Formula; Case; Theory; Remark; Result
monoclinic-phase HfO₂(001) capacitor with TaN(001) electrodes; mean line of the regular Ta atoms inside the electrode in a stack; r²SCAN ΔSCF; "one small model of the interface; the stack has a lower, rebuilt form"; difference of the Ta 4f binding energy from that of gaseous TaF5 (the solid's counted from the Fermi level, and the gas's from the vacuum level) -11.95 eV
amorphous Al₂O₃ layer between (001)-oriented TaN electrodes with an additional 4.8 oxygen atoms per square nanometre; "Ta atom (bonded to 5 N at 2.04 to 2.31 Å; 2.0 Å from the defect's centre; in the electrode's outer plane) at an O vacancy (2.0 Å into the amorphous Al2O3 from the electrode's outer plane) in a stack"; PBEsol ΔSCF on r²SCAN geometries; "atoms' shifts narrowly missed their lab check; one small model of the interface; the stack has a lower, rebuilt form; a lower structure may be missing"; "difference of the Ta 4f binding energy from that of gaseous TaF5 (the solid's counted from the Fermi level, and the gas's from the vacuum level) -11.35 eV; core-level Ta 4f binding-energy shift (relative to the mean line inside the electrode without the defect) -0.07 eV; initial-state part of the Ta 4f shift (relative to the mean line inside the electrode without the defect) 0.00 eV; final-state (screening) part of the Ta 4f shift (relative to the mean line inside the electrode without the defect) -0.07 eV"